Calculations on ordered Sc₀.₅In₀.₅N in #15 with PBE yield a heat of formation of -0.76 eV per atom. Calculations on PdMg2Zn in P4/mmm with PBEsol yield a heat of formation of -0.41 eV per atom. With PBE, we obtain for CaMnBi₂ in #119 (remark: doubtful: it includes the strain energy of another functional's geometry) a heat of formation of -0.29 eV per atom. Calculations on HfNbC₂ in #123 with PBE yield a heat of formation of -0.80 eV per atom. With AM05, we obtain for MgZn3P2S in P4/mmm (remark: doubtful: it includes the strain energy of another functional's geometry) a heat of formation of -0.07 eV per atom. Calculations on cubic hafnium(IV) oxide in #225 with LDA (remark: doubtful: it includes the strain energy of another functional's geometry) yield a heat of formation of -3.92 eV per atom. Experimentally, HfO2 (monoclinic, P21/c) has a formation enthalpy of -1144.7 kJ/mol (298 K). With PET-OMat-S (machine-learned potential), we obtain for YLuSc₈Ga₂N₁₂ in #12 a heat of formation of -1.56 eV per atom. With r2SCAN, we obtain for Nb₃MoO₈ in #65 a heat of formation of -2.65 eV per atom. With PBEsol, we obtain for Co₂PAs₂Cl in #4 a heat of formation of -0.34 eV per atom. Calculations on Mn₂CuAuIn₈ in #89 with MACE-MPA-0 (machine-learned potential) yield a heat of formation of 0.00 eV per atom. Calculations on YScIn2N4 in Imma (Imma order with 62% unlike pairs) with SCAN (remark: doubtful: it includes the strain energy of another functional's geometry) yield a heat of formation of -0.97 eV per atom. Calculations on PdCoSi in #189 with r2SCAN yield a heat of formation of -0.38 eV per atom.